Relaxed structures from a DFT study of P substituting for Al at the coincidence interface of RuAl(110) with Ti(0001)

They can include metastable forms and reference structures, such as a clean host or a free molecule. Learned potentials proposed many of the starting structures, and made any amorphous part.

A periodic cell (Al59PRu60Ti72), relaxed in r2SCAN with the first 38 atoms held:
192
Lattice="8.9482 4.2182 0 -2.9827 12.6547 0 -0.1492 -0.9537 22.2344" pbc="T T T"
Ti 2.856 1.254 19.24
Ti 2.778 13.701 19.25
Ti -0.05 1.439 19.283
Ti -1.22 3.969 19.327
Ti 4.975 8.47 19.323
Ti 6.72 10.925 19.283
Ti 3.974 11.203 19.319
Ti 5.659 13.474 19.33
Ti 6.041 5.853 19.366
Ti 3.259 6.085 19.406
Ti 0.498 6.358 19.377
Ti 2.273 8.807 19.404
Ti -0.477 9.043 19.405
Ti 7.348 3.346 19.546
Ti 4.458 3.516 19.536
Ti 1.592 3.727 19.467
Ti 1.17 11.446 19.471
Ti -1.696 11.624 19.53
Ru 5.856 7.551 21.419
Ru 5.816 11.782 21.43
Ru -0.094 3.385 21.458
Ru 2.894 3.369 21.535
Ru -0.136 7.584 21.454
Ru 2.866 7.565 21.456
Ru -0.166 11.747 21.544
Ru 2.815 11.728 21.479
Ru -0.139 -0.886 21.566
Ru 5.859 3.344 21.566
Al 1.38 1.241 21.705
Al 4.337 1.221 21.696
Al -1.605 5.46 21.748
Al 4.301 13.88 21.736
Al 4.407 5.44 21.793
Al 7.379 5.45 21.752
Al 1.424 5.458 21.792
Al -1.681 9.682 21.786
Al 1.304 9.677 21.804
Al 4.324 9.673 21.759
Ru 0.039 2.195 1.523
Ru 3.007 2.185 1.506
Al 1.527 4.299 1.515
Al 4.507 4.293 1.54
Al 7.481 4.293 1.549
Ru 0.027 6.405 1.541
Ru 6.013 6.41 1.549
Al -1.484 8.51 1.5
Al 1.513 8.513 1.503
Al 4.508 8.516 1.495
Al 7.495 8.518 1.492
Ru 5.99 10.621 1.533
Al -1.476 12.732 1.544
Al 1.505 12.727 1.52
Al 4.481 12.725 1.498
Ru 2.991 14.83 1.516
Ru 5.963 14.831 1.542
Ru 3.025 6.406 1.561
Ru 0.001 10.618 1.564
Ru 3.002 10.62 1.553
Ru 0.023 0.073 3.639
Al 1.522 2.184 3.648
Al 4.495 2.181 3.65
Ru 0.032 4.297 3.619
Ru 3.013 4.293 3.633
Ru 5.99 4.29 3.638
Ru 0.021 8.51 3.615
Ru 3.011 8.513 3.614
Ru 6.001 8.516 3.612
Ru 0.024 12.726 3.637
Ru 3.001 12.725 3.63
Ru 5.979 12.725 3.619
Al -1.463 6.404 3.667
Al 1.52 6.404 3.671
Al 4.511 6.404 3.673
Al 7.494 6.403 3.663
Al -1.484 10.617 3.673
Al 1.511 10.618 3.676
Al 4.503 10.618 3.667
Al 4.489 14.836 3.661
Al 1.53 4.297 5.732
Al 4.507 4.294 5.748
Al 7.472 4.293 5.743
Al -1.464 8.516 5.718
Al 1.518 8.519 5.717
Al 4.509 8.518 5.712
Al 7.499 8.518 5.718
Al -1.468 12.73 5.748
Al 4.489 12.731 5.742
Ru 0.031 2.186 5.76
Ru 3.004 2.179 5.758
Ru 0.035 6.411 5.776
Ru 3.015 6.408 5.772
Ru 5.996 6.407 5.766
Ru 0.013 10.628 5.774
Ru 3.015 10.63 5.772
Ru 5.998 10.63 5.775
Al 1.508 12.727 5.753
Ru 3.008 14.83 5.762
Ru 5.985 14.84 5.775
Al 1.522 2.179 7.845
Al 4.495 2.233 7.804
Ru 3.02 8.509 7.834
Ru 6.012 8.521 7.827
Al 1.512 10.577 7.829
Ru 6.001 12.736 7.846
Ru 0.009 0.066 7.864
Ru 0.056 4.306 7.851
Ru 3.023 4.304 7.882
Ru 6.002 4.291 7.902
Al -1.45 6.405 7.896
Al 1.533 6.411 7.897
Al 4.516 6.402 7.877
Al 7.495 6.407 7.852
Ru 0.025 8.512 7.858
Al -1.465 10.631 7.895
Al 4.505 10.632 7.881
Ru 2.936 12.721 7.94
Al 4.483 14.823 7.871
Ru 0.055 12.725 7.956
Al 4.553 8.521 9.818
Al 7.544 8.506 9.834
Al 4.529 12.714 9.834
P 1.443 12.808 9.838
Al 1.576 4.295 9.892
Al 4.516 4.285 9.936
Al 7.463 4.274 9.943
Al -1.44 8.53 9.888
Al 1.543 8.518 9.866
Al -1.601 12.735 9.894
Ru 3.011 2.13 10.043
Ru 0.043 2.212 10.057
Ru 6.033 6.439 10.083
Ru 3.055 6.455 10.144
Ru 2.963 10.667 10.119
Ru 2.938 14.735 10.063
Ru 5.963 14.792 10.135
Ru 0.053 6.402 10.195
Ru 6.006 10.597 10.178
Ru 0.085 10.742 10.167
Ti 4.391 2.018 12.12
Ti 1.507 2.192 12.081
Ti 7.559 6.571 12.089
Ti 4.695 6.756 12.149
Ti 2.611 12.152 12.084
Ti 4.297 14.497 12.122
Ti 6.337 9.162 12.209
Ti 3.593 9.417 12.198
Ti -0.147 12.371 12.194
Ti 0.213 4.721 12.285
Ti 1.903 7 12.302
Ti -0.848 7.264 12.341
Ti 0.896 9.72 12.293
Ti -1.836 10.045 12.28
Ti 5.4 11.881 12.267
Ti -0.048 -0.103 12.379
Ti 5.985 4.284 12.394
Ti 3.094 4.488 12.373
Ti 2.872 1.289 14.493
Ti 0.036 1.534 14.539
Ti 3.846 11.09 14.521
Ti 5.561 13.483 14.539
Ti 2.748 13.696 14.463
Ti 7.378 3.37 14.643
Ti 1.67 3.808 14.62
Ti -1.165 4.039 14.577
Ti 6.165 5.947 14.56
Ti 3.358 6.143 14.612
Ti 0.546 6.357 14.644
Ti 4.983 8.472 14.573
Ti 2.199 8.693 14.616
Ti -0.604 8.954 14.594
Ti 6.659 10.815 14.599
Ti 1.096 11.369 14.556
Ti -1.679 11.594 14.623
Ti 4.522 3.585 14.651
Ti 4.335 1.958 16.976
Ti 1.47 2.181 16.99
Ti 7.583 6.615 16.989
Ti 4.793 6.866 17.015
Ti -0.791 7.389 17.02
Ti 6.468 9.248 17.02
Ti 3.677 9.512 16.995
Ti 0.881 9.746 17.026
Ti -1.92 9.952 17.039
Ti 5.322 11.851 16.972
Ti 2.511 12.054 16.995
Ti 4.198 14.395 16.997
Ti -0.131 -0.191 17.095
Ti 5.975 4.259 17.117
Ti 3.142 4.496 17.121
Ti 0.332 4.757 17.078
Ti 2.005 7.131 17.065
Ti -0.29 12.255 17.056

A periodic cell (Al59PRu60Ti72), relaxed in r2SCAN with the first 38 atoms held:
192
Lattice="8.9482 4.2182 0 -2.9827 12.6547 0 -0.1492 -0.9537 22.2344" pbc="T T T"
Ti 2.856 1.254 19.24
Ti 2.778 13.701 19.25
Ti -0.05 1.439 19.283
Ti -1.22 3.969 19.327
Ti 4.975 8.47 19.323
Ti 6.72 10.925 19.283
Ti 3.974 11.203 19.319
Ti 5.659 13.474 19.33
Ti 6.041 5.853 19.366
Ti 3.259 6.085 19.406
Ti 0.498 6.358 19.377
Ti 2.273 8.807 19.404
Ti -0.477 9.043 19.405
Ti 7.348 3.346 19.546
Ti 4.458 3.516 19.536
Ti 1.592 3.727 19.467
Ti 1.17 11.446 19.471
Ti -1.696 11.624 19.53
Ru 5.856 7.551 21.419
Ru 5.816 11.782 21.43
Ru -0.094 3.385 21.458
Ru 2.894 3.369 21.535
Ru -0.136 7.584 21.454
Ru 2.866 7.565 21.456
Ru -0.166 11.747 21.544
Ru 2.815 11.728 21.479
Ru -0.139 -0.886 21.566
Ru 5.859 3.344 21.566
Al 1.38 1.241 21.705
Al 4.337 1.221 21.696
Al -1.605 5.46 21.748
Al 4.301 13.88 21.736
Al 4.407 5.44 21.793
Al 7.379 5.45 21.752
Al 1.424 5.458 21.792
Al -1.681 9.682 21.786
Al 1.304 9.677 21.804
Al 4.324 9.673 21.759
Ru 0.037 2.189 1.523
Ru 3.005 2.18 1.506
Al 1.524 4.293 1.513
Al 4.506 4.287 1.539
Al 7.477 4.288 1.548
Ru 0.024 6.399 1.54
Ru 6.01 6.405 1.549
Al -1.488 8.504 1.502
Al 1.508 8.509 1.506
Al 4.505 8.511 1.495
Al 7.492 8.513 1.492
Ru 5.987 10.615 1.533
Al -1.481 12.726 1.543
Al 1.503 12.721 1.521
Al 4.481 12.72 1.498
Ru 2.989 14.824 1.516
Ru 5.96 14.825 1.542
Ru 3.022 6.401 1.562
Ru -0.002 10.612 1.564
Ru 2.999 10.614 1.553
Ru 0.015 0.061 3.638
Al 1.517 2.173 3.649
Al 4.489 2.172 3.647
Ru 0.029 4.286 3.617
Ru 3.007 4.284 3.63
Ru 5.987 4.281 3.639
Ru 0.011 8.499 3.621
Ru 3.004 8.504 3.614
Ru 5.993 8.507 3.612
Ru 0.017 12.716 3.633
Ru 3 12.715 3.629
Ru 5.976 12.715 3.625
Al -1.466 6.393 3.665
Al 1.514 6.395 3.671
Al 4.507 6.395 3.673
Al 7.489 6.394 3.662
Al -1.485 10.606 3.675
Al 1.5 10.608 3.674
Al 4.495 10.609 3.67
Al 4.481 14.824 3.662
Al 1.522 4.285 5.729
Al 4.501 4.281 5.744
Al -1.485 8.5 5.745
Al 1.512 8.504 5.718
Al 4.497 8.506 5.712
Al 7.494 8.505 5.712
Al -1.49 12.712 5.734
Al 1.504 12.715 5.737
Ru 0.022 2.172 5.759
Ru 3 2.171 5.756
Al 7.473 4.277 5.751
Ru 0.027 6.4 5.778
Ru 3.008 6.395 5.772
Ru 5.991 6.393 5.766
Ru 0.011 10.605 5.783
Ru 2.991 10.617 5.77
Ru 5.996 10.617 5.771
Al 4.489 12.713 5.753
Ru 2.991 14.816 5.761
Ru 5.979 14.811 5.772
Al 1.512 2.17 7.845
Al 4.482 2.161 7.845
Ru 0.042 4.288 7.845
Ru 2.999 8.495 7.843
Ru 6.009 8.491 7.82
Al 4.491 10.558 7.821
Ru -0.012 12.701 7.844
Al 4.48 14.861 7.819
Ru 0.013 0.044 7.894
Ru 3.021 4.288 7.871
Ru 5.983 4.278 7.896
Al -1.461 6.398 7.887
Al 1.525 6.389 7.9
Al 4.501 6.391 7.878
Al 7.492 6.378 7.856
Ru 0.023 8.502 7.862
Al -1.5 10.579 7.891
Al 1.508 10.611 7.897
Ru 3.024 12.709 7.937
Ru 5.918 12.698 7.961
Al 4.548 8.495 9.819
Al 7.528 8.489 9.828
P 4.392 12.76 9.825
Al 7.468 4.244 9.94
Al 1.562 4.279 9.874
Al 4.514 4.283 9.929
Al -1.418 8.466 9.882
Al 1.555 8.516 9.883
Al -1.528 12.685 9.912
Al 1.365 12.722 9.856
Ru 2.974 14.747 10.049
Ru 0.038 2.177 10.063
Ru 2.984 2.178 10.054
Ru 6.027 6.421 10.086
Ru 5.952 10.616 10.118
Ru 3.056 10.7 10.13
Ru 5.905 14.675 10.114
Ru 0.04 6.356 10.21
Ru 3.042 6.436 10.161
Ru -0.012 10.592 10.182
Ti 4.406 2.049 12.082
Ti 1.508 2.203 12.081
Ti 7.571 6.586 12.089
Ti 5.434 11.966 12.085
Ti 4.295 14.485 12.129
Ti 4.725 6.779 12.172
Ti 6.385 9.208 12.198
Ti 3.659 9.441 12.221
Ti -1.795 10.084 12.234
Ti 2.663 12.177 12.181
Ti 0.226 4.75 12.264
Ti 1.935 7.039 12.323
Ti -0.791 7.353 12.347
Ti 0.972 9.808 12.307
Ti -0.138 12.387 12.311
Ti -0.054 -0.1 12.379
Ti 6.001 4.298 12.391
Ti 3.094 4.524 12.359
Ti 2.896 1.332 14.52
Ti 0.055 1.544 14.535
Ti 3.915 11.13 14.504
Ti 5.578 13.477 14.488
Ti 2.747 13.74 14.484
Ti 7.393 3.381 14.645
Ti 4.529 3.616 14.649
Ti 1.677 3.837 14.616
Ti -1.14 4.065 14.569
Ti 6.189 5.96 14.564
Ti 3.377 6.168 14.617
Ti 0.559 6.378 14.644
Ti 5.015 8.475 14.581
Ti 2.22 8.726 14.623
Ti -0.56 9.017 14.589
Ti 6.657 10.861 14.555
Ti 1.132 11.377 14.604
Ti -1.688 11.615 14.643
Ti 4.343 1.969 16.979
Ti 1.475 2.191 16.988
Ti 7.59 6.63 16.984
Ti 4.802 6.871 17.022
Ti -0.786 7.399 17.016
Ti 6.481 9.266 17.012
Ti 3.686 9.525 16.989
Ti 0.889 9.751 17.044
Ti -1.916 9.959 17.03
Ti 5.334 11.859 16.957
Ti 2.527 12.06 17.008
Ti 4.216 14.401 16.996
Ti -0.128 -0.178 17.099
Ti 5.981 4.264 17.118
Ti 3.148 4.503 17.119
Ti 0.341 4.767 17.078
Ti 2.014 7.141 17.065
Ti -0.283 12.264 17.066

A periodic cell (Al59PRu60Ti72), relaxed in r2SCAN with the first 38 atoms held:
192
Lattice="8.9482 4.2182 0 -2.9827 12.6547 0 -0.1492 -0.9537 22.2344" pbc="T T T"
Ti 2.856 1.254 19.24
Ti 2.778 13.701 19.25
Ti -0.05 1.439 19.283
Ti -1.22 3.969 19.327
Ti 4.975 8.47 19.323
Ti 6.72 10.925 19.283
Ti 3.974 11.203 19.319
Ti 5.659 13.474 19.33
Ti 6.041 5.853 19.366
Ti 3.259 6.085 19.406
Ti 0.498 6.358 19.377
Ti 2.273 8.807 19.404
Ti -0.477 9.043 19.405
Ti 7.348 3.346 19.546
Ti 4.458 3.516 19.536
Ti 1.592 3.727 19.467
Ti 1.17 11.446 19.471
Ti -1.696 11.624 19.53
Ru 5.856 7.551 21.419
Ru 5.816 11.782 21.43
Ru -0.094 3.385 21.458
Ru 2.894 3.369 21.535
Ru -0.136 7.584 21.454
Ru 2.866 7.565 21.456
Ru -0.166 11.747 21.544
Ru 2.815 11.728 21.479
Ru -0.139 -0.886 21.566
Ru 5.859 3.344 21.566
Al 1.38 1.241 21.705
Al 4.337 1.221 21.696
Al -1.605 5.46 21.748
Al 4.301 13.88 21.736
Al 4.407 5.44 21.793
Al 7.379 5.45 21.752
Al 1.424 5.458 21.792
Al -1.681 9.682 21.786
Al 1.304 9.677 21.804
Al 4.324 9.673 21.759
Ru 0.037 2.2 1.522
Ru 3.005 2.19 1.506
Al 1.525 4.302 1.516
Al 4.506 4.296 1.539
Al 7.478 4.297 1.547
Ru 0.026 6.409 1.54
Ru 6.011 6.415 1.548
Al -1.483 8.513 1.498
Al 1.514 8.517 1.506
Al 4.506 8.52 1.497
Al 7.492 8.523 1.496
Ru 5.989 10.625 1.532
Al -1.48 12.736 1.539
Al 1.503 12.731 1.516
Al 4.482 12.729 1.494
Ru 2.99 14.834 1.516
Ru 5.962 14.834 1.542
Ru 3.024 6.41 1.561
Ru 0 10.621 1.563
Ru 3.001 10.624 1.552
Ru 0.019 0.081 3.635
Al 1.522 2.193 3.649
Al 4.493 2.191 3.648
Ru 0.03 4.304 3.621
Ru 3.012 4.303 3.631
Ru 5.989 4.301 3.638
Ru 0.02 8.516 3.618
Ru 3.01 8.52 3.621
Ru 5.995 8.524 3.618
Ru 0.016 12.734 3.627
Ru 3 12.733 3.619
Ru 5.981 12.731 3.614
Al -1.462 6.409 3.664
Al 1.515 6.412 3.67
Al 4.509 6.415 3.672
Al 7.494 6.413 3.659
Al -1.485 10.624 3.674
Al 1.504 10.624 3.672
Al 4.498 10.625 3.669
Al 4.484 14.843 3.661
Al 1.534 4.312 5.729
Al 4.502 4.312 5.748
Al 7.474 4.307 5.746
Al -1.474 8.521 5.72
Al 1.517 8.525 5.734
Al 4.504 8.53 5.742
Al 7.492 8.527 5.728
Al -1.48 12.74 5.733
Al 1.501 12.739 5.717
Al 4.494 12.736 5.716
Ru 0.03 2.201 5.758
Ru 3.008 2.201 5.757
Ru 0.03 6.418 5.78
Ru 3.007 6.431 5.769
Ru 6.002 6.429 5.762
Ru 0.013 10.625 5.779
Ru 2.993 10.624 5.768
Ru 6.001 10.625 5.767
Ru 5.98 14.847 5.772
Ru 3.001 14.854 5.763
Al 1.519 2.197 7.845
Ru 0.058 4.32 7.844
Al 4.51 6.383 7.816
Al 7.495 6.425 7.848
Al 4.498 10.677 7.814
Ru 0.003 12.734 7.846
Ru 2.982 12.747 7.825
Ru 0.008 0.078 7.874
Al 4.486 2.209 7.854
Ru 3.017 4.326 7.892
Ru 5.993 4.313 7.896
Al -1.464 6.408 7.895
Al 1.541 6.44 7.894
Ru 0.013 8.52 7.86
Ru 3.057 8.542 7.934
Ru 5.97 8.531 7.922
Al -1.482 10.63 7.901
Al 1.5 10.624 7.888
Ru 5.985 12.742 7.851
Al 4.488 14.849 7.876
P 4.567 8.479 9.773
Al 1.466 12.744 9.831
Al 4.435 12.722 9.829
Al 1.578 4.338 9.914
Al 7.461 4.311 9.927
Al 4.51 4.353 9.942
Al -1.522 8.481 9.882
Al 1.454 8.538 9.878
Al 7.632 8.514 9.858
Al -1.51 12.74 9.873
Ru 0.044 2.196 10.054
Ru 2.991 2.201 10.061
Ru 6.015 6.52 10.059
Ru 3.102 6.58 10.116
Ru 5.917 10.486 10.134
Ru 3.024 10.584 10.116
Ru 2.968 14.829 10.081
Ru 0.059 6.419 10.177
Ru 0.001 10.649 10.225
Ru 5.953 14.797 10.161
Ti 4.408 2.017 12.077
Ti 1.512 2.186 12.079
Ti 7.569 6.549 12.087
Ti 3.626 9.32 12.087
Ti 4.286 14.454 12.14
Ti 4.713 6.746 12.171
Ti 6.36 9.137 12.207
Ti 5.406 11.849 12.231
Ti 2.619 12.082 12.202
Ti -0.036 -0.126 12.336
Ti 0.214 4.694 12.331
Ti 1.88 6.943 12.258
Ti -0.841 7.265 12.328
Ti 0.925 9.716 12.33
Ti -1.837 10.002 12.282
Ti -0.153 12.339 12.257
Ti 5.997 4.281 12.382
Ti 3.108 4.477 12.39
Ti 2.887 1.286 14.51
Ti 0.047 1.513 14.522
Ti 3.866 11.034 14.507
Ti 5.545 13.438 14.533
Ti 2.741 13.686 14.491
Ti 7.393 3.357 14.629
Ti 1.679 3.797 14.636
Ti -1.161 4.014 14.593
Ti 6.172 5.932 14.554
Ti 3.357 6.137 14.605
Ti 0.551 6.354 14.641
Ti 4.994 8.468 14.564
Ti 2.23 8.681 14.587
Ti -0.592 8.94 14.597
Ti 6.68 10.805 14.588
Ti 1.081 11.344 14.617
Ti -1.701 11.579 14.633
Ti 4.538 3.576 14.653
Ti 4.332 1.948 16.971
Ti 1.47 2.172 16.989
Ti 7.585 6.606 16.99
Ti 4.798 6.859 17.013
Ti -0.791 7.381 17.024
Ti 6.47 9.244 17.02
Ti 3.675 9.503 16.984
Ti 0.888 9.728 17.038
Ti -1.915 9.943 17.034
Ti 5.324 11.839 16.968
Ti 2.523 12.047 17.007
Ti 4.204 14.394 17.002
Ti -0.132 -0.196 17.095
Ti 5.978 4.25 17.116
Ti 3.148 4.491 17.121
Ti 0.335 4.752 17.084
Ti 2.01 7.126 17.056
Ti -0.292 12.251 17.064

A periodic cell (Al59PRu60Ti72), relaxed in r2SCAN with the first 38 atoms held:
192
Lattice="8.9482 4.2182 0 -2.9827 12.6547 0 -0.1492 -0.9537 22.2344" pbc="T T T"
Ti 2.856 1.254 19.24
Ti 2.778 13.701 19.25
Ti -0.05 1.439 19.283
Ti -1.22 3.969 19.327
Ti 4.975 8.47 19.323
Ti 6.72 10.925 19.283
Ti 3.974 11.203 19.319
Ti 5.659 13.474 19.33
Ti 6.041 5.853 19.366
Ti 3.259 6.085 19.406
Ti 0.498 6.358 19.377
Ti 2.273 8.807 19.404
Ti -0.477 9.043 19.405
Ti 7.348 3.346 19.546
Ti 4.458 3.516 19.536
Ti 1.592 3.727 19.467
Ti 1.17 11.446 19.471
Ti -1.696 11.624 19.53
Ru 5.856 7.551 21.419
Ru 5.816 11.782 21.43
Ru -0.094 3.385 21.458
Ru 2.894 3.369 21.535
Ru -0.136 7.584 21.454
Ru 2.866 7.565 21.456
Ru -0.166 11.747 21.544
Ru 2.815 11.728 21.479
Ru -0.139 -0.886 21.566
Ru 5.859 3.344 21.566
Al 1.38 1.241 21.705
Al 4.337 1.221 21.696
Al -1.605 5.46 21.748
Al 4.301 13.88 21.736
Al 4.407 5.44 21.793
Al 7.379 5.45 21.752
Al 1.424 5.458 21.792
Al -1.681 9.682 21.786
Al 1.304 9.677 21.804
Al 4.324 9.673 21.759
Ru 0.034 2.192 1.523
Ru 3.002 2.182 1.506
Al 1.52 4.295 1.517
Al 4.502 4.289 1.54
Al 7.476 4.289 1.547
Ru 0.022 6.401 1.54
Ru 6.009 6.407 1.549
Al -1.488 8.507 1.497
Al 1.508 8.51 1.505
Al 4.504 8.513 1.498
Al 7.489 8.515 1.495
Ru 5.986 10.617 1.532
Al -1.483 12.728 1.541
Al 1.499 12.724 1.517
Al 4.478 12.722 1.495
Ru 2.986 14.827 1.516
Ru 5.959 14.828 1.542
Ru 3.021 6.402 1.561
Ru -0.003 10.614 1.564
Ru 2.997 10.616 1.552
Ru 0.013 0.069 3.637
Al 1.516 2.179 3.647
Al 4.486 2.177 3.649
Ru 0.021 4.29 3.625
Ru 3.002 4.287 3.632
Ru 5.984 4.287 3.636
Ru 0.01 8.501 3.614
Ru 3.003 8.505 3.617
Ru 5.99 8.51 3.619
Ru 0.012 12.719 3.629
Ru 2.991 12.719 3.62
Ru 5.973 12.718 3.614
Al -1.474 6.395 3.667
Al 1.513 6.397 3.668
Al 4.5 6.399 3.672
Al 7.486 6.4 3.663
Al -1.491 10.61 3.675
Al 1.5 10.609 3.676
Al 4.486 10.611 3.666
Al 4.479 14.83 3.66
Al 1.512 4.289 5.739
Al 4.501 4.29 5.739
Al 7.466 4.29 5.748
Al -1.482 8.499 5.719
Al 1.499 8.503 5.716
Al 4.495 8.506 5.732
Al 7.483 8.51 5.743
Al -1.488 12.721 5.736
Al 1.493 12.72 5.722
Al 4.48 12.72 5.716
Ru 0.025 2.189 5.758
Ru 2.997 2.181 5.758
Ru 0.027 6.39 5.77
Ru 3.001 6.398 5.775
Ru 5.981 6.411 5.764
Ru 0.004 10.607 5.78
Ru 2.99 10.607 5.777
Ru 5.971 10.606 5.767
Ru 2.994 14.834 5.761
Ru 5.971 14.83 5.772
Al 1.507 2.182 7.846
Al 4.481 2.172 7.849
Al 7.48 6.349 7.803
Al -1.474 6.436 7.817
Ru 2.98 8.495 7.844
Ru 2.975 12.712 7.832
Ru 5.963 12.723 7.838
Ru 0.004 0.06 7.883
Ru -0.009 4.29 7.943
Ru 3.017 4.295 7.861
Ru 5.974 4.293 7.9
Al 1.506 6.383 7.897
Al 4.504 6.41 7.876
Ru 0.012 8.501 7.862
Ru 6.042 8.511 7.923
Al -1.493 10.603 7.895
Al 1.49 10.607 7.904
Al 4.48 10.599 7.882
Ru -0.012 12.708 7.854
Al 4.471 14.833 7.872
P 7.532 8.424 9.799
Al 4.453 8.505 9.826
Al 1.45 12.72 9.839
Al 4.43 12.7 9.824
Al 1.649 4.276 9.893
Al 4.516 4.308 9.939
Al 7.46 4.304 9.935
Al -1.519 8.47 9.861
Al 1.467 8.459 9.896
Al -1.527 12.724 9.889
Ru 0.014 2.251 10.049
Ru 2.986 2.156 10.053
Ru 3.03 6.434 10.146
Ru 6.059 6.516 10.071
Ru 6.012 10.531 10.111
Ru 2.96 14.808 10.078
Ru 5.939 14.782 10.137
Ru -0.064 6.234 10.158
Ru -0.019 10.589 10.21
Ru 2.971 10.609 10.192
Ti 4.414 2.037 12.086
Ti 1.52 2.192 12.079
Ti 7.591 6.582 12.144
Ti 4.722 6.745 12.149
Ti 6.44 9.148 12.092
Ti 4.316 14.494 12.115
Ti 0.236 4.728 12.223
Ti 5.439 11.875 12.205
Ti 2.682 12.153 12.215
Ti -0.031 -0.1 12.348
Ti 1.954 7.019 12.331
Ti -0.742 7.367 12.298
Ti 3.683 9.432 12.259
Ti 0.98 9.799 12.329
Ti -1.807 10.031 12.253
Ti -0.134 12.367 12.27
Ti 6.012 4.3 12.391
Ti 3.113 4.509 12.389
Ti 2.905 1.318 14.509
Ti 0.072 1.527 14.53
Ti 5.057 8.476 14.549
Ti 6.696 10.826 14.537
Ti 5.574 13.465 14.516
Ti 2.765 13.735 14.504
Ti 7.413 3.379 14.638
Ti 1.685 3.822 14.613
Ti -1.119 4.06 14.565
Ti 6.193 5.953 14.565
Ti 3.396 6.168 14.626
Ti 0.577 6.362 14.63
Ti 2.235 8.711 14.622
Ti -0.563 8.982 14.593
Ti 3.903 11.105 14.555
Ti 1.122 11.379 14.616
Ti -1.676 11.599 14.624
Ti 4.547 3.602 14.657
Ti 4.345 1.963 16.981
Ti 1.481 2.191 16.99
Ti 7.595 6.625 16.99
Ti 4.811 6.875 17.017
Ti -0.782 7.388 17.009
Ti 6.483 9.263 16.999
Ti 3.691 9.507 16.999
Ti 0.899 9.748 17.044
Ti -1.908 9.96 17.035
Ti 5.349 11.853 16.97
Ti 2.529 12.061 17.013
Ti 4.214 14.397 16.994
Ti -0.122 -0.184 17.095
Ti 5.987 4.263 17.116
Ti 3.153 4.501 17.121
Ti 0.348 4.766 17.074
Ti 2.012 7.136 17.07
Ti -0.285 12.262 17.064
